[PBEsol] ZnRh2Mo (P4/mmm, no. 123), neutral antisite molybdenum on the zinc sublattice, 32-atom cell: density of states within about 0.4 eV of the Fermi level = 0.548 states/eV per atom
[r2SCAN] (10-10)-oriented Y3As2Bi surface (P-3m1, no. 164), 3.6 Å film: density of states within about 0.2 eV of the Fermi level = 0.202 states/eV per atom
[SG4] CsSc2F7 (Cmmm), Lu substituting for Sc, 1 in 8: calculated widest gap near the Fermi level = 5.425 eV, calculated gap between filled and empty levels = 5.425 eV
[PBEsol] Al5Ga3As6Sb2 (Cm, no. 8), tin substitutional on antimony (next to 3 Al and 1 Ga), 1 in 6 (remark: doubtful: the moment doesn't fit the electron count, so bands are partly filled on this k-mesh): net spin moment of the cell = 0.552 μB, largest spin moment on one atom = 0.052 μB
[B3PW91] Zn2Si2PAs3 (C2): calculated widest gap near the Fermi level = 2.196 eV, calculated gap between filled and empty levels = 2.196 eV
[PBEsol+DMFT] Pd3PtP (C2/m, no. 12): calculated band gap = 0.00 eV
[rev-vdW-DF2] TiHfN2 (R-3m, no. 166): density of states within about 0.4 eV of the Fermi level = 0.400 states/eV per atom
[BEEF-vdW] WVS3Se (P3m1), I substituting for S (site 1 of 6), 1 in 18: substitution energy = 1.92 eV
[MACE-MPA-0 (machine-learned potential)] ZrBi3AgNa2S8 (C2/m, no. 12): volume = 24.8 Å³/atom
[GAM] SnCs2Br4I2 (I4/mmm, no. 139) (remark: doubtful): hole mass (harmonic mean over directions) = 1.130 m_e
[HSE06] RuMo2V3 (P4/mmm, no. 123), cobalt substitutional on ruthenium, 1 in 4: density of states within about 0.4 eV of the Fermi level = 0.464 states/eV per atom, spin polarisation near the Fermi level = 5.38 %, net spin moment of the cell = 3.468 μB, largest spin moment on one atom = 1.961 μB
[HSE12s] (101)-oriented ZnCu2CaBa2O6 surface (P4/mmm, no. 123), 7.3 Å film: calculated band gap = 0.00 eV
[HSE06] silver aluminium sulfide (R-3m, no. 166), copper substitutional on silver, 25% Cu: lattice constant a = 3.542 Å, lattice constant c = 21.53 Å, mean distance from the doped site to its 2 nearest neighbours = 2.216 Å, change in volume per atom = -1.366 %
[HISS] (010)-oriented RbGeF2Cl surface (P21/m, no. 11), 12.0 Å film: calculated smallest direct gap = 5.145 eV
[r2SCAN] AuZr4C2As (P-6m2, no. 187): lattice constant a = 3.424 Å, lattice constant c = 13.20 Å
[HISS] (110)-oriented MnMoNbTa surface (P4mm, no. 99), 11.0 Å film (remark: doubtful: it includes the strain energy of another functional's geometry): surface energy = 3.23 J/m2
[PBEsol] Mg5Rh6Cu (C2/m), Fe substituting for Rh (next to 2 Cu, 6 Mg and 6 Rh), 1 in 12: density of states within about 0.4 eV of the Fermi level = 0.791 states/eV per atom, spin polarisation near the Fermi level = -11.32 %, net spin moment of the cell = 3.888 μB, largest spin moment on one atom = 2.990 μB
[r2SCAN+rVV10] Cr23C6 (Fm-3m, no. 225), rhenium substitutional on chromium (12-fold site), 1 in 23: substitution energy = 0.31 eV
[r2SCAN] Ni5PtCoFe (P4/mmm, no. 123), neutral nickel vacancy (next to 4 Fe and 8 Ni), 32-atom cell: density of states within about 0.4 eV of the Fermi level = 0.825 states/eV per atom, spin polarisation near the Fermi level = -64.68 %, net spin moment of the cell = 34.9 μB, largest spin moment on one atom = 3.108 μB
[PBEsol] SnAg2Au (I-4m2, no. 119): bulk modulus = 108 GPa
[PBEsol] Tl2MgSiSe4 (I-42m, no. 121): mean electron mass = 0.28 m_e
[HSE06] GaAg2Ba4 (R-3m, no. 166), neutral barium vacancy (13-fold site), 28-atom cell: density of states within about 0.4 eV of the Fermi level = 0.720 states/eV per atom
[PBEsol] Sn4In2CuAu (P3m1, no. 156), neutral antisite indium on the tin sublattice (next to 3 Cu), 32-atom cell, from the pure elements: defect formation energy = 0.00 eV
[PBEsol] Au2SnTiTe4 (Fmm2): volume = 32.0 Å³/atom